First-principles data

Within DFT (PBEsol), B2 ruthenium aluminide (Pm-3m) (+1.5% isotropic strain within the (111) plane) is found to have a lowest optical phonon at the zone centre (negative if imaginary) of 298.7 cm⁻¹.